formula	space group	case	method	result	expt.
Tl3AsSe3	P213	-	r²SCAN+rVV10	density 7.54 g/cm³; energy above competing phases -29 meV/atom; cohesive energy 2.98 eV/atom	Tl3AsSe3 (R3m): density 7.83 g/cm³
AgNiCoO$_4$	P2$_1$, No. 4	temperature: 300	HSE06	lattice thermal conductivity along c at 300 K by the Boltzmann equation in HSE06 61.14 W/(m K)	-
Na$_3$Cu$_3$SeS$_2$	Cmcm, No. 63	-	r²SCAN+rVV10	shear modulus 11 GPa; Young's modulus 29 GPa	-
Mg$_2$GeTe$_4$	Pnma, No. 62	temperature: 900, bands: hse06, carriers: holes, doping: 19	AMSET without the carriers' screening of phonons (r²SCAN's bands fitted to HSE06's, with spin-orbit coupling)	Seebeck coefficient with 10¹⁹ holes per cm³ at 900 K by AMSET 450 μV/K; peak power factor with holes at 900 K by AMSET 6.2 μW/(cm K²); peak power factor with holes at 900 K by AMSET along the best axis 9.1 μW/(cm K²); ratio of the best axis's peak power factor with holes at 900 K by AMSET to the worst axis's at that doping 2.4; peak figure of merit with holes at 900 K for an assumed lattice 0.45	-
K$_2$MgFe(CN)$_6$	P2$_1$/c, No. 14	-	HSE06	computed band gap 6.06 eV	-
UCo	I2$_1$3, No. 199	-	r2SCAN	mean linear thermal expansion at 300 K in the full quasi-harmonic approximation by r2SCAN 9.3 10⁻⁶/K; share of the positive part of the expansion at 300 K that modes with a negative Grüneisen parameter cancel, by r2SCAN 0.00 %	-
Ga$_2$GeSe	I$\bar{4}$2d, No. 122	-	HSE06	computed band gap 1.10 eV	-
monoclinic MoBO3	C2/c	-	r²SCAN+U	bulk modulus 236 GPa	-